Calculated properties

Ruddlesden-Popper Cd₂Rb₃Cl₇, (100) face, t_film = 7.8 Å | r2SCAN+D4 | γ_surf 0.24 J m⁻²
CrS₂ (R3m, no. 160), 2D form, 3 ML | rMGGAC (remark: doubtful) | EA 5.37 eV
SnGe₄Si₇ (Cm, no. 8), substitutional Al on the Ge site (Al_Ge) (site 3 of 4), 1 in every 12 substituted | rev-vdW-DF2 | calculated E_gap (HOMO-LUMO) 0.000 eV
Nb2WSi3C6 (P3m1), As substituting for C (site 1 of 6), 1 in 24 | PBEsol | energy of substitution 1.92 eV
ZnSc₂N (Cmcm, no. 63), (001) face, t_film = 4.4 Å | optB88-vdW (remark: doubtful: it includes the strain energy of another functional's geometry) | γ_surf 1.60 J m⁻²
Ti₄Hf₃N₇ (R3̄m, no. 166), substitutional Pb on the Hf site (Pb_Hf) (site 2 of 2), dopant: Pb, 16.7% | PBEsol | density of states N(E) averaged over approximately EF ± 0.4 eV 0.325 states/eV per atom
La₃GeS₂ (P3̄m1, no. 164), substitutional Sb on the Ge site (Sb_Ge), 1 in every 4 substituted | PBEsol | density of states N(E) averaged over approximately EF ± 0.4 eV 0.523 states/eV per atom
CoNi5 (P2/m), (001) surface, 6.0 Å film | PBEsol | γ_surf 2.23 J m⁻²
rutile-type ZrO₂, neutral native O interstitial (Oᵢ), 24-site supercell, μ_Zr at the Zr-rich limit | PET-OMat-S (machine-learned potential) | energy of formation 6.44 eV
Bi₂RuSc₃Y₃ (P31m, no. 157), substitutional Cd on the Bi site (Cd_Bi), 1 in every 6 substituted | HSE06 | energy of substitution 1.86 eV
NiInO₃ (Pnma, no. 62), (100) face, t_film = 10.6 Å | HSE06 (remark: doubtful) | calculated band gap 0.28 eV
ZrBaGeO₅ (C2/c, no. 15), substitutional Al on the Ge site (Al_Ge), 1 in every 4 substituted | PBEsol | M_tot per cell 1 μB | largest on-site spin moment 0.372 μB
KV3Sb5 (P6/mmm), Bi substituting for Sb (6-fold site), 1 in 15 | r2SCAN | density of states N(E) averaged over approximately EF ± 0.4 eV 0.579 states/eV per atom
ordered Ta₁.₇₅Nb₁.₂₅Cr (P4̄3m, no. 215) | AM05 | calculated band gap 0.00 eV
Ag₅Zr (P4/mmm, no. 123), (110) face, t_film = 4.1 Å | EAM (force field) | γ_surf 1.17 J m⁻²
Au₃YCa₂ (Cmmm, no. 65), (010) face, t_film = 22.8 Å | HSE06 | density of states N(E) averaged over approximately EF ± 0.2 eV 0.554 states/eV per atom
Mo2Ru3Si3Ge2 (P2/m) | vdW-DF-cx | density of states N(E) averaged over approximately EF ± 0.4 eV 0.628 states/eV per atom
SnInNi₃S₂ (R3̄m, no. 166), substitutional Ge on the In site (Ge_In), 1 in every 4 substituted | HSE03 | density of states N(E) averaged over approximately EF ± 0.4 eV 0.311 states/eV per atom
MgGeP2 (I-42d), Nb substituting for Ge, 1 in 8 | HSE06 (remark: doubtful: it includes the strain energy of another functional's geometry) | energy of substitution 0.25 eV
CrTi₃ZrC₅ (R3m, no. 160), neutral Ti antisite on the Cr site (Ti_Cr), 40-atom host supercell, chemical potentials taken from the elemental phases | SevenNet-l3i5 (machine-learned potential) | energy of formation -1.68 eV
GaZn₃Cu (Cmcm, no. 63), (010) face, t_film = 11.5 Å | HISS | calculated band gap 0.00 eV
InTe (I4/mcm), (101) surface, 8.1 Å film | WC | EA 4.05 eV
ZnCd₅S₅Se (R3, no. 146), substitutional Br on the S site (Br_S) (site 3 of 3), 1 in every 10 substituted | rSCAN (remark: doubtful: it includes the strain energy of another functional's geometry) | energy of substitution 1.10 eV
Zr4Pd3PtIn8 (I4/mmm) | HSE06 (remark: doubtful: it includes the strain energy of another functional's geometry) | ΔHf -0.58 eV per atom
Zn₃ZrSc (Cmcm, no. 63) | PET-OMat-S (machine-learned potential) | ΔHf -0.30 eV per atom
BiKSeTe (R3m, no. 160) | r2SCAN+D4 (remark: doubtful) | directionally averaged hole effective mass (harmonic mean) 1.649 mₑ
LaNaS₂O₈ (P1̄, no. 2), substitutional Sr on the La site (Sr_La), 1 in every 4 substituted | r2SCAN | M_tot per cell 1 μB | largest on-site spin moment 0.064 μB
Ni₂Zr₂GeSb (I4̄2d, no. 122), (110) face, t_film = 8.4 Å | PBEsol | γ_surf 1.75 J m⁻²
AlInSr₃Si₂ (Imm2, no. 44), (100) face, t_film = 8.5 Å | r2SCAN | density of states N(E) averaged over approximately EF ± 0.2 eV 0.447 states/eV per atom
PtCo₂Fe₂ (R3m, no. 160) | PBEsol | density of states N(E) averaged over approximately EF ± 0.4 eV 1.109 states/eV per atom | spin polarization ratio near the Fermi energy -47.81 % | largest on-site spin moment 2.727 μB
Ga₃PtMg (I4mm, no. 107) | PBEsol | density of states N(E) averaged over approximately EF ± 0.4 eV 0.335 states/eV per atom
cubic perovskite BaNbO3 (Pm-3m), As substituting for Nb, 1 in 7 | r2SCAN | lattice parameter a 4.129 Å | average of the 6 shortest interatomic distances from the doping site 2.195 Å | lattice volume change on a per-atom basis 2.189 %